With HSE06 on r2SCAN geometries, we obtain for an O atom (bonded to 2 In and 1 Zn; 3.71 Å from the defect) at two interstitial H from a split H2 (charge 0; as one H on metal and a hydroxyl; the metals nearest to either H are Zn at 1.6 Å, In at 2.7 Å, In at 2.8 Å, Zn at 2.8 Å and In at 3.1 Å) in amorphous In-Ga-Zn-O (In:Ga:Zn = 2:1:2) (remark: such values missed their lab check; a learned potential made the glass; the sign means little, as η is near 1) a NQCC C_Q for ¹⁷O of -5.04 MHz.

With r²SCAN, we obtain for a Hᵢ-Y_Al pair in 2H-AlN (charge -1, Cs symmetry, local vibrational mode: the highest of 3, mainly a stretch of Y-H) a H→D isotope shift of the defect's harmonic vibrational frequency of -506.2 cm^-1 and a harmonic H/D frequency ratio with the defect's H replaced by D of 1.400.